{"compound": "K3EuBi2S6", "space_group": "C2/m", "method": "PBEsol", "density ρ [g cm⁻³]": 4.593, "avg. NN distance rNN [Å]": 2.905, "a [Å]": 7.099, "cell length b [Å]": 12.30, "c-axis lattice parameter [Å]": 7.660, "conventional unit-cell parameter β [deg]": 108.0}
{"compound": "RhB", "space_group": "I41md", "method": "r2SCAN", "density ρ [g cm⁻³]": 9.212, "avg. NN distance rNN [Å]": 2.189, "a [Å]": 2.822, "c-axis lattice parameter [Å]": 10.29, "average of the 6 shortest interatomic distances from the Rh site [Å]": 2.189}
{"compound": "CuSnS2", "space_group": "Pmna", "method": "r2SCAN", "density ρ [g cm⁻³]": 5.096, "avg. NN distance rNN [Å]": 2.436, "a [Å]": 6.851, "cell length b [Å]": 6.213, "c-axis lattice parameter [Å]": 3.772, "average of the 4 shortest interatomic distances from the Sn site [Å]": 2.637}
{"compound": "Cu3Ti2Ca", "space_group": "P4/mmm", "method": "PBEsol", "density ρ [g cm⁻³]": 5.636, "avg. NN distance rNN [Å]": 2.668, "a [Å]": 3.167, "c-axis lattice parameter [Å]": 9.589, "average distance from the Cu site to the atoms in its nearest-neighbour shell [Å]": 2.729}